compound & space group & system & method & remark & result \\
\hline
NiO2F2 & P-1 & -1.2% uniaxial strain along [010] & r2SCAN+rVV10 & - & volume 11 Å³/atom \\
WO3 & P-421m & - & HSE06 & without LO-TO splitting & highest zone-center phonon frequency 1083 cm-1 \\